Computed values

With HSE06, we obtain for an N vacancy in a stack of amorphous HfO2 between TiN(111) electrodes with 5.2 more O per nm² (1.1 Å inside the electrode from interface 1, at a site bonded to 6 Ti, 8.6×10¹³ per cm²) (remark: one site in one model; includes a wider rearrangement of the stack; run without spin; not checked against measurements) a formation energy with EF at the electrode Fermi level, relative to N2 molecules of 3.28 eV.
With r²SCAN, we obtain for an oxygen vacancy in a stack of a-HfO2 between two Ti3AlC(001) electrodes (7.0 Å from the electrode's outer plane at interface 1, in the amorphous HfO2, at a site bonded to 4 Hf, 7.2×10¹³ per cm²) (remark: one site in one model; not checked against measurements) a formation energy with EF at the electrode Fermi level, relative to O2 molecules of 6.41 eV, a gettering energy of this site's O into interior interstitial sites of the electrode (negative = favorable) of 2.04 eV, a ΔE(O at this site + existing V_C in electrode → O on the C site), negative if downhill of 0.55 eV and an energy to move O from this site to the nearer interface (negative if favorable) of 1.48 eV.
Calculations on Cl_O in an amorphous-Al2O3 stack between TaN(001) electrodes carrying 4.8×10¹⁴ additional O per cm² (2.0 Å from the electrode's outer plane at interface 1, at a site bonded to 2 Al + 1 Ta, 8.0×10¹³ per cm²) with LAK (remark: one site in one model; not checked against measurements) yield a ΔEf at the gate-electrode Fermi level, Cl2 and O2 molecules as references of 3.89 eV.
Calculations on Al on Si's site in a stack of amorphous SiO2 between Mo(110) electrodes with 1.8 more O per nm² (3.2 Å from the electrode's outer plane at interface 1, in the amorphous SiO2, at a site bonded to 4 O, 8.9×10¹³ per cm²) with PBEsol (remark: one site in one model; includes a wider rearrangement of the stack; not checked against measurements) yield a formation energy at the electrode's Fermi level (against fcc Al and Si) of -1.08 eV.
Calculations on H interstitial in a metal–insulator–metal stack of amorphous Al2O3 with Mo(110) electrodes (5.9 Å from the electrode's outer plane at interface 1, in the amorphous Al2O3, 8.9×10¹³ per cm²) with HSE06 (remark: one site in one model; only one void was searched; not checked against measurements) yield a formation energy with EF at the electrode Fermi level, relative to H2 molecules of 0.42 eV.
Calculations on interstitial O in a stack of monoclinic ZrO2(010) between TiN(001) electrodes with 5.5 more O per nm² (10.4 Å from the electrode's outer plane at interface 1, in the monoclinic ZrO2, 9.2×10¹³ per cm²) with r²SCAN (remark: one site in one model; the defect moves or rebonds away from this site; a lone defect's would differ; only one void was searched; not checked against measurements) yield a formation energy with EF at the electrode Fermi level, relative to O2 molecules of -0.51 eV.
With LAK, we obtain for the O vacancy in W(110)/m-HfO2(010)/W(110) with Δn_O = +5.6 nm⁻² (9.1 Å from the electrode's outer plane at interface 2, in the monoclinic HfO2, at a site bonded to 3 Hf, 9.4×10¹³ per cm²) (remark: one site in one model; not checked against measurements) a formation energy with EF at the electrode Fermi level, relative to O2 molecules of 6.76 eV, a gettering energy of this site's O into interior interstitial sites of the electrode (negative = favorable) of 7.41 eV and an energy to move O from this site to the nearer interface (negative if favorable) of 2.92 eV.
Calculations on C on O's site in a stack of orthorhombic Hf0.5Zr0.5O2 between TiN(111) electrodes with 5.6 more O per nm² (6.7 Å from the electrode's outer plane at interface 1, in the orthorhombic Hf0.5Zr0.5O2, at a site bonded to 2 Hf + 1 Zr, 6.3×10¹³ per cm²) with r²SCAN (remark: one site in one model; includes a wider rearrangement of the stack; not checked against measurements) yield an E^f(EF = EF,electrode) with atomic chemical potentials μ from graphite and molecular O2 of 5.87 eV.